LaNi₂Zn₅ [Immm], (010) face, 3.6 Å thick by DFT-HSE06 (remark: doubtful: it includes the strain energy of another functional's geometry) → surface energy γ 1.1 J/m²